Calculated properties

- cubic Mn₂₃B₆ (Fm3̄m, #225): DFT (r2SCAN) ρ_calc 6.76 g cm⁻³, decomposition energy ΔEd (compound minus competing phases) 41 meV atom⁻¹, cohesive energy 3.99 eV atom⁻¹, N(EF) 0.57 per eV per atom
- orthorhombic InCd₂Ba₆ (Fmmm, #69): DFT (LDA) ρ_calc 5.19 g cm⁻³, decomposition energy ΔEd (compound minus competing phases) 3 meV atom⁻¹, N(EF) 0.88 per eV per atom
- tetragonal Zn₂SiTe₄ (I4̄2m, #121): r²SCAN+rVV10 ρ_calc 5.30 g cm⁻³, decomposition energy ΔEd (compound minus competing phases) 13 meV atom⁻¹, cohesive energy 2.91 eV atom⁻¹
- Pt5Si2 (P4/mmm): DFT (r2SCAN) ρ_calc 16.37 g cm⁻³, cohesive energy 5.90 eV atom⁻¹, N(EF) 0.12 per eV per atom